{"compound": "amorphous InGaZnO4 of low density (5.24 g/cm³)", "system": "Zn atom (bonded to 4 O; 3.42 Å from the defect) at interstitial H (charge +1; as a hydroxyl; nearest metals Zn at 2.4 Å, In at 2.6 Å, In at 2.9 Å, In at 3.1 Å and Ga at 3.2 Å)", "method": "r2SCAN meta-GGA", "remark": "such values missed their lab check; a learned potential made the glass; the sign means little, as η is near 1", "⁶⁷Zn quadrupole coupling constant (C_Q) [MHz]": -13.6, "η_Q": 0.93}